Computed values

[r2SCAN] InAlBAs3 [Pmn21]: wavenumber of the lowest-lying optical phonon at the Brillouin zone centre (negative if imaginary) = 51.84 1/cm, directionally averaged lattice thermal conductivity κL at 300 K = 16.17 W/m·K, average lattice thermal conductivity of the isotopically pure crystal at 300 K = 16.24 W/m·K
[rev-vdW-DF2] Zr2N [P42/mnm]: wavenumber of the lowest-lying optical phonon at the Brillouin zone centre (negative if imaginary) = 44.10 1/cm
[HSE06] rhombohedral RuVF6 [R-3]: wavenumber of the lowest-lying optical phonon at the Brillouin zone centre (negative if imaginary) = -322.4 1/cm
[HSE06] orthorhombic HgCd2S2Te [Imm2]: wavenumber of the lowest-lying optical phonon at the Brillouin zone centre (negative if imaginary) = 33.61 1/cm
[HSE06] zhangpeishanite (BaFCl), [001], [110] shear strain component = +1.2%: wavenumber of the lowest-lying optical phonon at the Brillouin zone centre (negative if imaginary) = 79.35 1/cm
[MACE-MPA-0 (machine-learned potential)] gamma′-Co3Ti, biaxially strained by -3.6% in the (111) plane: wavenumber of the lowest-lying optical phonon at the Brillouin zone centre (negative if imaginary) = 159.4 1/cm
[rVV10] trigonal SnVS2Se2 [P-3m1], biaxially strained by -2% in the (0001) plane: wavenumber of the lowest-lying optical phonon at the Brillouin zone centre (negative if imaginary) = 27.25 1/cm
[PET-MAD-S 1.6 (machine-learned potential)] rhombohedral AlB3As4 [R3m]: wavenumber of the lowest-lying optical phonon at the Brillouin zone centre (negative if imaginary) = 76.22 1/cm
[PBEsol] trigonal Zn2Cd3MgSe6 [P3m1], biaxially strained by +2.4% in the (11-20) plane: wavenumber of the lowest-lying optical phonon at the Brillouin zone centre (negative if imaginary) = 22.63 1/cm
[r2SCAN] Mn2CoGa [P4mm]: wavenumber of the lowest-lying optical phonon at the Brillouin zone centre (negative if imaginary) = 181.4 1/cm
[PET-OMat-S (machine-learned potential)] Sr2BeAs2 [Cmc21], on the lattice of Sr2BeP2: wavenumber of the lowest-lying optical phonon at the Brillouin zone centre (negative if imaginary) = 60.79 1/cm
[MACE-MPA-0+D3(BJ) (machine-learned potential)] tetragonal Zn4CsP2As [P4/mmm]: wavenumber of the lowest-lying optical phonon at the Brillouin zone centre (negative if imaginary) = 51.52 1/cm
[r²SCAN+D3(BJ)] rhombohedral GaRbC2O6 [R-3]: wavenumber of the lowest-lying optical phonon at the Brillouin zone centre (negative if imaginary) = 84.67 1/cm, average high-frequency dielectric constant = 2.628, direction-averaged n(0) = 1.621, Δn (ne − no) = -0.193
[PBEsol] tetragonal Cs2PoBrCl5 [I4mm], biaxially strained by +2% in the (100) plane: wavenumber of the lowest-lying optical phonon at the Brillouin zone centre (negative if imaginary) = 17.89 1/cm, average high-frequency dielectric constant = 3.301, direction-averaged n(0) = 1.817
[PBEsol] monoclinic SnSe2O6 [P2_1/c], biaxially strained by -1.2% in the (100) plane: wavenumber of the lowest-lying optical phonon at the Brillouin zone centre (negative if imaginary) = 29.45 1/cm
[r2SCAN] rhombohedral Ga4Sr2BaO9 [R32], at the lattice parameters of BaSr2In4O9 (remark: doubtful): wavenumber of the lowest-lying optical phonon at the Brillouin zone centre (negative if imaginary) = -257.9 1/cm, average high-frequency dielectric constant = 4.580, direction-averaged n(0) = 2.140
[r2SCAN] delafossite copper indium oxide [R-3m]: wavenumber of the lowest-lying optical phonon at the Brillouin zone centre (negative if imaginary) = 127.4 1/cm
[PET-OMat-S (machine-learned potential)] cubic InCu4Fe [F-43m] (remark: not the ground state): wavenumber of the lowest-lying optical phonon at the Brillouin zone centre (negative if imaginary) = 40.63 1/cm
[r2SCAN] trigonal Mn2ZrO6 [P-31m], under an applied pressure of 2.5 GPa (remark: not the ground state): wavenumber of the lowest-lying optical phonon at the Brillouin zone centre (negative if imaginary) = 202.2 1/cm
[PBEsol] trigonal GaMnInF6 [P312], biaxially strained by +3% in the (0001) plane: wavenumber of the lowest-lying optical phonon at the Brillouin zone centre (negative if imaginary) = 52.75 1/cm
[r2SCAN] BaCu4As2 [R-3m]: wavenumber of the lowest-lying optical phonon at the Brillouin zone centre (negative if imaginary) = 48.72 1/cm
[PBEsol] tetragonal Al3Ru2In [P4/mmm]: wavenumber of the lowest-lying optical phonon at the Brillouin zone centre (negative if imaginary) = 78.40 1/cm
[r2SCAN] orthorhombic NbW2 [Cmcm]: wavenumber of the lowest-lying optical phonon at the Brillouin zone centre (negative if imaginary) = 123.0 1/cm
[PBEsol] orthorhombic Y4NS3 [Cmmm]: wavenumber of the lowest-lying optical phonon at the Brillouin zone centre (negative if imaginary) = 113.7 1/cm, electron-phonon interaction constant lambda = 0.367, electronic mean free path ℓ at 300 K = 6.914 nm